Calculated properties

Calculations on the reaction Ge-O + HF → Ge-F + H-O of one molecule with one Ge-O bond in GeO2 with an amorphous structure (at one 1.76 Å bond picked for a low transition state, with the attacked Ge bonded to 4 O, and the leaving O to 2 Ge at an angle of 110° to the bond) with PBE0-D3(BJ) on r2SCAN+rVV10 geometries (remark: the same calculation in r2SCAN+rVV10 missed its lab check on reaction energies; a learned potential made the glass; the attacked bond doesn't fully break) yield a ΔE_rxn (vs. free molecule + empty glass, negative = favourable) of -0.42 eV.